First-principles data

Q: What does r²SCAN+SOC give for an Al-on-Zn substitution (Al<sub>Zn</sub>) (site 2 of 2) in ZrPd<sub>5</sub>Zn<sub>4</sub> in P4/mmm, tetragonal (site fraction 1/16) (remark: doubtful: it includes the strain energy of another functional's geometry)?
A: The ΔE<sub>sub</sub> is -0.6 eV.

Task: estimate the DFT-LDA result for a S-on-Cl substitution (S<sub>Cl</sub>) in CuH<sub>3</sub>NCl in I2<sub>1</sub>3, cubic (site fraction 1/8) (remark: doubtful: it includes the strain energy of another functional's geometry).
Answer: ΔE<sub>sub</sub> 1.8 eV

Task: estimate the r²SCAN+SOC result for a Zr-on-Ta substitution (Zr<sub>Ta</sub>) in Ta<sub>2</sub>PdS<sub>6</sub> in C2/m, monoclinic (site fraction 1/6) (remark: doubtful: it includes the strain energy of another functional's geometry).
Answer: ΔE<sub>sub</sub> -0.9 eV

Q: What does r2SCAN meta-GGA give for an Al-on-Mo substitution (Al<sub>Mo</sub>) in tetragonal strontium molybdate(VI) (site fraction 1/4)?
A: The ΔE<sub>sub</sub> is 5.3 eV.

Task: estimate the PET-OMAD-S (machine-learned potential) result for a Ge-on-Ga substitution (Ge<sub>Ga</sub>) in In<sub>3</sub>Ga<sub>2</sub>AlAs<sub>6</sub> in Pmm2, orthorhombic (site fraction 1/4).
Answer: ΔE<sub>sub</sub> 0.9 eV

Q: What does r²SCAN+D3(BJ) give for I substituting for Se (6-fold site) in Sb2SeTe2 in P-1 (1 in 6)?
A: The ΔE<sub>sub</sub> is 0.5 eV.

Task: estimate the WC result for Pt substituting for Si in chalcopyrite ZnSiP2 in I-42d (1 in 10) (remark: doubtful: it includes the strain energy of another functional's geometry).
Answer: ΔE<sub>sub</sub> 1.7 eV

Task: estimate the DFT (PBEsol) result for a Si-on-As substitution (Si<sub>As</sub>) (site 2 of 2) in La<sub>6</sub>GeAs<sub>3</sub>S<sub>2</sub> in P-1, triclinic (site fraction 1/9).
Answer: ΔE<sub>sub</sub> 2.1 eV

Task: estimate the r2SCAN meta-GGA result for a Mn-on-Co substitution (Mn<sub>Co</sub>) in CoGaGe in P4/nmm, tetragonal (site fraction 1/8) (remark: doubtful).
Answer: ΔE<sub>sub</sub> 0.5 eV

Task: estimate the HSE06 hybrid DFT result for an Au-on-Sn substitution (Au<sub>Sn</sub>) in Ag<sub>2</sub>SnSiTe<sub>4</sub> in Fmm2, orthorhombic (site fraction 1/4) (remark: doubtful: it includes the strain energy of another functional's geometry).
Answer: ΔE<sub>sub</sub> 0.4 eV

Task: estimate the r²SCAN+SOC result for Zr substituting for Ca in CaRhAl5 in P4/mmm (1 in 4).
Answer: ΔE<sub>sub</sub> -1.7 eV

Task: estimate the DFT (PBEsol) result for a Sb-on-Ga substitution (Sb<sub>Ga</sub>) in Heusler Co<sub>2</sub>MnGa (site fraction 1/8).
Answer: ΔE<sub>sub</sub> 0.6 eV

Task: estimate the r2SCAN meta-GGA result for a Sc-on-Zr substitution (Sc<sub>Zr</sub>) (7-fold site) in Zr<sub>5</sub>InPb<sub>3</sub> in P6<sub>3</sub>/mcm, hexagonal (site fraction 1/20).
Answer: ΔE<sub>sub</sub> -0.2 eV

Q: What does r2SCAN meta-GGA give for a F-on-O substitution (F<sub>O</sub>) (site 2 of 3) in Bi<sub>3</sub>GaO<sub>6</sub> in P2<sub>1</sub>/c, monoclinic (site fraction 1/24) (remark: doubtful: it includes the strain energy of another functional's geometry)?
A: The ΔE<sub>sub</sub> is -0.7 eV.

Q: What does DFT-LDA give for a Sr-on-Mg substitution (Sr<sub>Mg</sub>) in post-perovskite magnesium metagermanate (site fraction 1/6) (remark: doubtful: it includes the strain energy of another functional's geometry)?
A: The ΔE<sub>sub</sub> is 0.6 eV.

Task: estimate the HSE06 hybrid DFT result for a Pt-on-Al substitution (Pt<sub>Al</sub>) (site 1 of 2) in D022 vanadium trialuminide (site fraction 1/27).
Answer: ΔE<sub>sub</sub> 0.2 eV

Q: What does PET-OMat-S (machine-learned potential) give for a Mn-on-Mg substitution (Mn<sub>Mg</sub>) in MgLaPt<sub>2</sub>Al<sub>2</sub> in P-3m1, trigonal (site fraction 1/6)?
A: The ΔE<sub>sub</sub> is 0.4 eV.

Task: estimate the PET-OMat-S (machine-learned potential) result for Ge substituting for P (site 2 of 2) in Al7P4As3 in R3 (1 in 12).
Answer: ΔE<sub>sub</sub> 2.0 eV

Q: What does rVV10 give for Mn substituting for W in 2H-WS2 in P63/mmc (1 in 8)?
A: The ΔE<sub>sub</sub> is 1.6 eV.

Q: What does MACE-MPA-0 (machine-learned potential) give for an Ir-on-Co substitution (Ir<sub>Co</sub>) in B2 CoFe (site fraction 1/16)?
A: The ΔE<sub>sub</sub> is 0.3 eV.

Task: estimate the SOGGA result for a Cl-on-S substitution (Cl<sub>S</sub>) (site 1 of 2) in Pt<sub>2</sub>S<sub>2</sub>SeTe in P2<sub>1</sub>/m, monoclinic (site fraction 1/8) (remark: doubtful: it includes the strain energy of another functional's geometry).
Answer: ΔE<sub>sub</sub> 0.4 eV

Q: What does r²SCAN+SOC give for Sb substituting for Se in PbSe2 in I4/mcm (1 in 16)?
A: The ΔE<sub>sub</sub> is 0.8 eV.

Task: estimate the PET-OMat-S (machine-learned potential) result for Zr substituting for Y (site 2 of 2) in LaY4Cu5 in P4/mmm (1 in 16).
Answer: ΔE<sub>sub</sub> 0.5 eV

Task: estimate the PET-OMat-S (machine-learned potential) result for a Zn-on-Al substitution (Zn<sub>Al</sub>) (site 5 of 5) in CoNiCu<sub>3</sub>Al<sub>5</sub> in P4mm, tetragonal (site fraction 1/20).
Answer: ΔE<sub>sub</sub> 0.4 eV

Q: What does vdW-DF-cx give for a Sn-on-vanadium substitution (Sn<sub>V</sub>) (site 6 of 6) in MgV<sub>2</sub>O<sub>4</sub> in P3m1, trigonal (site fraction 1/12) (remark: doubtful: it includes the strain energy of another functional's geometry)?
A: The ΔE<sub>sub</sub> is 2.2 eV.

Task: estimate the PET-OMat-S (machine-learned potential) result for a Cd-on-In substitution (Cd<sub>In</sub>) in BaAuZnIn in R3m, rhombohedral (site fraction 1/8).
Answer: ΔE<sub>sub</sub> 0.1 eV

Q: What does HSE06 hybrid DFT give for a Nb-on-Ti substitution (Nb<sub>Ti</sub>) (12-fold site) in Ti<sub>2</sub>As in P31m, trigonal (site fraction 1/18)?
A: The ΔE<sub>sub</sub> is 0.8 eV.

Task: estimate the HSE06 hybrid DFT result for a Te-on-S substitution (Te<sub>S</sub>) (site 1 of 3) in Y<sub>3</sub>CuSiS<sub>7</sub> in P6<sub>3</sub>, hexagonal (site fraction 1/28) (remark: doubtful: it includes the strain energy of another functional's geometry).
Answer: ΔE<sub>sub</sub> 1.6 eV

Q: What does mBEEF give for an In-on-Bi substitution (In<sub>Bi</sub>) in LaNiBi in P6<sub>3</sub>/mmc, hexagonal (site fraction 1/12) (remark: doubtful: it includes the strain energy of another functional's geometry)?
A: The ΔE<sub>sub</sub> is 1.1 eV.

Task: estimate the HSE06 hybrid DFT result for a N-on-S substitution (N<sub>S</sub>) (site 2 of 2) in Ca<sub>2</sub>Y<sub>3</sub>S<sub>6</sub> in C2/m, monoclinic (site fraction 1/18).
Answer: ΔE<sub>sub</sub> 1.7 eV

Q: What does r²SCAN-L give for a Ta-on-Sc substitution (Ta<sub>Sc</sub>) in rock-salt scandium monoselenide in Fm-3m, cubic (site fraction 1/16) (remark: doubtful: it includes the strain energy of another functional's geometry)?
A: The ΔE<sub>sub</sub> is 3.4 eV.

Task: estimate the r²SCAN+rVV10 result for a Ge-on-vanadium substitution (Ge<sub>V</sub>) in MgCo<sub>2</sub>V<sub>2</sub>O<sub>8</sub> in C2/m, monoclinic (site fraction 1/4) (remark: doubtful: it includes the strain energy of another functional's geometry).
Answer: ΔE<sub>sub</sub> 3.5 eV